monoclinic HfO2, Hf_i[0], 24-site supercell by PBE → maximum atomic displacement in the host lattice 0.270 angstrom
tetragonal thorium copper silicide (ThCu2Si2) (I4/mmm), Cu_i[0], 25-site supercell by r2SCAN → maximum atomic displacement in the host lattice 0.396 angstrom
tetragonal Ge2 Pb1 Si1 (P-4m2), Pb_i[0], 32-site supercell by PBEsol (remark: doubtful: the cells may differ in a second way, such as a distortion that only some of them made, so their differences needn't come from the stated change) → maximum atomic displacement in the host lattice 1.101 angstrom
γ-LiAlO2, O_i[0], 32-site supercell by PBEsol → maximum atomic displacement in the host lattice 0.878 angstrom
Mg3NP (Pnma), neutral H interstitial, 40-atom cell by PBE → maximum atomic displacement in the host lattice 0.476 angstrom
monoclinic ordered Hf0.75Ti0.25Se2 (P2/m), Hf_i[0], 24-site supercell by PBE+D3(BJ) → maximum atomic displacement in the host lattice 0.121 angstrom
BN (F-43m), neutral N interstitial, 32-atom cell by PBE → maximum atomic displacement in the host lattice 0.620 angstrom
rutile CrO2, O_i[0], 24-site supercell by PBEsol → maximum atomic displacement in the host lattice 0.520 angstrom
TaPbS2 (P63/mmc), neutral Ta interstitial, 32-atom cell by PBEsol → maximum atomic displacement in the host lattice 0.955 angstrom
rhombohedral C1 Hf5 N4 (R-3m), N_i[0], 30-site supercell by PBE → maximum atomic displacement in the host lattice 0.181 angstrom
trigonal C1 Hf1 N1 Zr1 (P3m1), H_i[0], 36-site supercell by PBEsol → maximum atomic displacement in the host lattice 0.047 angstrom
Ge3Si (C2/m), neutral Ge interstitial, under +1% of biaxial strain in the (11-20) plane, 32-atom cell by LDA → maximum atomic displacement in the host lattice 2.408 angstrom